First-principles data

| compound | space group | system | functional | result | experiment |
|---|---|---|---|---|---|
| Pb₄CdS₄Se | R3m, no. 160 | - | GGA-PBEsol | theoretical direct gap E_g,dir 0.357 eV | - |
| LiTlTiF₆ | P312, no. 149 | biaxial ε_∥ = +3%, (0001) plane | DD-r²SCANH | theoretical direct gap E_g,dir 7.473 eV | - |
| Ga₂S₃ | I4₁md, no. 109 | uniaxial [001] strain of -2% | HSE | theoretical direct gap E_g,dir 3.801 eV; strain energy per atom 1.931 meV atom⁻¹; uniaxial stress (+ tensile, − compressive) -1.177 GPa | unstrained Ga2S3 (Cc): band gap 2.8 eV |
| Na₂BaBe₂F₈ | R3̄m, no. 166 | - | mBJ | theoretical direct gap E_g,dir 10.51 eV | - |
| C5FeO5 | C2/c | at 3 GPa | M06-SX | theoretical direct gap E_g,dir 5.159 eV | - |
| HgCd3SeTe3 | Cm | - | HISS | theoretical direct gap E_g,dir 1.189 eV | - |
| Ag₂CdSnTe₄ | I4̄2m, no. 121 | uniaxial [001] strain of +2% | M11 | theoretical direct gap E_g,dir 4.503 eV; median ħω of optical transitions 8.496 eV | - |
| SrCu₂O₂ | I4₁/amd, no. 141 | biaxial ε_∥ = +0.5%, (110) plane | HSE | theoretical direct gap E_g,dir 3.231 eV | unstrained SrCu2O2 (I41/amd): band gap 3.3 eV (298 K) |
| Ba₂Sc₂S₅ | Ima2, no. 46 | at the lattice parameters of Ba₂Lu₂S₅ | BLYP | theoretical direct gap E_g,dir 1.545 eV | - |
| Ga5N2P2As | Imm2 | - | GW (G₀W₀@r²SCAN) | theoretical direct gap E_g,dir 1.442 eV | - |
| Ag₃LaGa₂O₆ | C2/m, no. 12 | uniaxial [100] strain of +2% | LAK | theoretical direct gap E_g,dir 1.589 eV | - |
| Pb₃SnS₃Se | R3m, no. 160 | - | TASK | theoretical direct gap E_g,dir 1.072 eV | - |
| ordered Mg₀.₅Cd₀.₅Te | Amm2, no. 38 | - | GGA-PBEsol | theoretical direct gap E_g,dir 1.362 eV | - |
| InScB2N4 | P3m1 | - | GW (G₀W₀@r²SCAN) | theoretical direct gap E_g,dir 2.262 eV; median ħω of optical transitions 7.675 eV | - |
| Ba10N4SeS3 | P1 | - | SCAN | theoretical direct gap E_g,dir 0.938 eV | - |
| AlSiTe₃ | C2/m, no. 12 | at the lattice parameters of InSiTe₃ | GW (G₀W₀@r²SCAN) | theoretical direct gap E_g,dir 2.026 eV | - |